Simulation summary

DFT (PBEsol) predicts that Mg₂Sc₂Ag₃ intermetallic (R3̄m) (on the lattice of Mg2Sc2Pt3) has a phonon-limited resistivity at 300 K of 28.2 μΩ cm.
PBEsol+DMFT predicts that Hf₂TiCN₂ (I4/mmm) has a theoretical band gap of 0.00 eV.